Computed values

Formula, Space group, expt., Functional, Result
V5O4(BO3)2, #18, -, r²SCAN+U, maximum spin moment within an atomic sphere 2.15 μB; min E(other magnetic orders) − min E(altermagnetic orders) -12 meV per magnetic atom
Cs3GdO3, #12, -, r²SCAN+rVV10, Cs 5p orbital occupancy per atom 5.9; DOS-weighted average of E − E_VBM over occupied Cs 5p states -8.02 eV; Gd 5d orbital occupancy per atom 1.5; DOS-weighted average of E − E_VBM over occupied Gd 5d states -1.32 eV; Gd 4f orbital occupancy per atom 7.1; DOS-weighted average of E − E_VBM over occupied Gd 4f states -1.93 eV
SrLaPd5Ge2, #123, -, r2SCAN, single-crystal elastic constant C11 118 GPa; single-crystal elastic constant C12 70.7 GPa; single-crystal elastic constant C13 88.2 GPa; single-crystal elastic constant C33 119 GPa; single-crystal elastic constant C44 31.9 GPa; single-crystal elastic constant C66 22.1 GPa
Ba11In6O3, I4/mcm, -, r2SCAN, PDOS(EF) of barium 5d orbitals per eV per atom of Ba 0.49; PDOS(EF) of indium 5s orbitals per eV per atom of In 0.023; PDOS(EF) of indium 5p orbitals per eV per atom of In 1.10; PDOS(EF) of oxygen 2p orbitals per eV per atom of O 0.011
ludwigite-type Ni2AlO2(BO3), -, -, r²SCAN+U, atomic volume 8.9 Å3/atom
Y2OSeF2, #176, -, r2SCAN, electron effective mass in the ab plane 5.7 mₑ; effective electron mass in the c direction 1.6 mₑ
C10H8Br2CuN2, #15, -, r²SCAN+rVV10, local magnetic moment on N 0.05 μB; local magnetic moment on Cu 0.58 μB; local magnetic moment on Br 0.09 μB
Cs2CaFeI6, #12, -, HSE06, calculated lowest direct bandgap 3.31 eV; calculated Eg^SOC 3.12 eV
RhMoO4, #109, -, r²SCAN+U, energy offset ΔE to the next same-spin valence band 0.19 eV
La3Mg2Al, #123, -, r2SCAN, g(EF) 0.82 per eV per atom
ScHf3Pt4, Pm, -, r2SCAN, heat of formation -1.23 eV per atom
CaNpTcO6, #163, -, r²SCAN shifted to the HSE06 gap, refractive index n (λ → ∞) 2.31; high-frequency dielectric constant 5.32; refractive index at 589 nm 2.52; zero-frequency electronic birefringence Δn(0) 0.435; birefringence Δn at 589 nm 0.628; direct absorption edge (α = 1 μm⁻¹) 2.46 eV
barysilite (Pb8MnSi6O21), -, density = 6.72 g/cm³ (barysilite), r²SCAN+U, convex hull distance ΔE_hull 0.0 meV/atom; density 6.85 g/cm³; ΔEf with SOC -2.265 eV per atom
KTl2SbI6, #146, -, r²SCAN+rVV10, magnitude of e²qQ/h at the Sb site 4.43 MHz; Sb NQR frequency ν_NQR (highest line) 1.33 MHz
Y8Ge3BiTe4, #166, -, r²SCAN+rVV10, atomic volume 28.1 Å3/atom
C22H12S4, #2, -, r²SCAN+rVV10, average Bader volume per C atom 10.6 Å3; average Bader volume per H atom 6.3 Å3; average Bader volume per S atom 23.4 Å3